Ti (Im-3m, #229) by r2SCAN (remark: doubtful: the cell is unstable against strain in DFT) => elastic stiffness coefficient c11 86.95 GPa, elastic stiffness coefficient c12 123.2 GPa, elastic stiffness coefficient c44 43.11 GPa
Sn2Pd2Sr (P4/nmm, #129) by PET-MAD-S 1.6 (machine-learned potential) => elastic stiffness coefficient c11 109.1 GPa, elastic stiffness coefficient c12 40.52 GPa, elastic stiffness coefficient c13 67.31 GPa, elastic stiffness coefficient c33 101.4 GPa, elastic stiffness coefficient c44 -58.24 GPa
Au4In3Sn3Sb2 (R3m) by PET-OMAD-S (machine-learned potential) => elastic stiffness coefficient c11 72.94 GPa, elastic stiffness coefficient c12 64.13 GPa, elastic stiffness coefficient c13 63.67 GPa, elastic stiffness coefficient c33 74.31 GPa, elastic stiffness coefficient c44 5.22 GPa
CuPdN2 (I-42d) by PET-OMat-S (machine-learned potential) => elastic stiffness coefficient c11 149.3 GPa, elastic stiffness coefficient c12 184.8 GPa, elastic stiffness coefficient c13 151.1 GPa, elastic stiffness coefficient c33 146.2 GPa, elastic stiffness coefficient c44 15.99 GPa